Calculated properties

| Formula | Case | Theory | Remark | Surface excess stress parallel to the cell edge of length 7.86 Å (positive values indicate tension) [N/m] | Surface stress f_⊥ (perpendicular to the 7.86 Å cell edge, positive for tension) [N/m] | Unsigned shear surface stress along the cell's 7.86 Å side [N/m] |
|---|---|---|---|---|---|---|
| free-standing (01-11) film of 6 cation layers cut from hexagonal (P-3m1) La2O3 | 3 HCl adsorbed per side per 55 Å², (2×1) surface unit cell, indices of the 3.9 × 3.9 × 6.1 Å bulk cell | r2SCAN+rVV10 | not checked against measurements | -0.56 | -1.35 | 0.07 |